{"compound": "MoWO5", "space_group": "Amm2", "method": "DFT-LDA", "volume [Å³/atom]": 13}
{"compound": "NbMoSe4", "space_group": "Cm", "method": "r2SCAN+rVV10+SOC", "remark": "doubtful: it includes the strain energy of another functional's geometry", "E_f [eV atom⁻¹]": -0.9}